Simulation summary

## chalcopyrite MgGeAs2, at 0.5 GPa
r²SCAN results
G_Hill: 29.34 GPa
Young's modulus E in the Hill approximation: 76.09 GPa
single-crystal elastic constant C11: 95.15 GPa
single-crystal elastic constant C12: 46.23 GPa
single-crystal elastic constant C13: 51.27 GPa